First-principles data

- Sc2AlGe2 (Immm): DFT (r2SCAN) (remark: metallic, and in good metals electrons carry most of the heat) B/G 1.62, longitudinal wave velocity 6.05 km s⁻¹, S-wave velocity V_S 3.52 km s⁻¹, Debye velocity 3.90 km s⁻¹, Debye temperature (Θ_D) 440 K, κ_L,min 1.0 W m-1 K-1
- Eu3Pt2 (R-3): DFT (r2SCAN) partial DOS of Eu 5d states at E_F per eV and Eu atom 0.29, partial DOS of Eu 4f states at E_F per eV and Eu atom 0.64, partial DOS of Pt 5d states at E_F per eV and Pt atom 0.11
- SrThCu2Ge2 (P-3m1): DFT (r2SCAN) minimum Cu–Ge interatomic distance 2.47 Å, minimum Th–Ge interatomic distance 3.11 Å, minimum Sr–Cu interatomic distance 3.34 Å
- Hf2ZrC3 (Pnma): DFT (r2SCAN) shear modulus μ 187 GPa, tensile modulus 446 GPa, Poisson's ratio ν 0.19, density ρ 10.6 g/cm³, bulk modulus B 241 GPa, elastic anisotropy index Aᵁ 0.01
- BaTm2S4 (Pnma): r2SCAN+rVV10 shear modulus μ 38.9 GPa, tensile modulus 98.5 GPa, Poisson's ratio ν 0.27, density ρ 5.82 g/cm³, bulk modulus B 70.4 GPa, elastic anisotropy index Aᵁ 0.08 [measured: density 5.75 g/cm³ (CaFe2O4 type, X-ray density)]
- YMg2Co (P-1): DFT (r2SCAN) first-neighbor distance r(Co–Co) 2.28 Å, minimum Mg–Co interatomic distance 2.62 Å, minimum Y–Co interatomic distance 2.83 Å
- Zr3WFe8 (R3m): DFT (r2SCAN) W magnetic moment 0.24 Bohr magnetons
- Y3RuAl3Ge2 (P-62m): DFT (r2SCAN) average partial charge on yttrium by Bader partitioning 1.62 e, average partial charge on ruthenium by Bader partitioning -3.64 e, average partial charge on aluminum by Bader partitioning 1.07 e, average partial charge on germanium by Bader partitioning -2.22 e
- MnNi6As (P4/mmm): DFT (r2SCAN) net magnetic moment μ 0.87 Bohr magnetons per atom
- ZrTa3Si2 (Fmm2): DFT (r2SCAN) shear modulus μ 126 GPa, tensile modulus 313 GPa, Poisson's ratio ν 0.24, density ρ 11.4 g/cm³, bulk modulus B 200 GPa, elastic anisotropy index Aᵁ 0.18
- V8Cr2Ir (C2/m): DFT (r2SCAN) mean Bader basin volume V_Bader of V 11.5 Å3, mean Bader basin volume V_Bader of Cr 13.7 Å3, mean Bader basin volume V_Bader of Ir 22.0 Å3
- Hf3Ni2Cu (Cmmm): DFT (r2SCAN) n(Hf 5d) per atom summed over filled states 3.2, mean energy of the filled hafnium 5d states measured from the Fermi level -2.65 eV, n(Ni 3d) per atom summed over filled states 8.8, mean energy of the filled nickel 3d states measured from the Fermi level -2.44 eV, n(Cu 3d) per atom summed over filled states 9.6, mean energy of the filled copper 3d states measured from the Fermi level -3.73 eV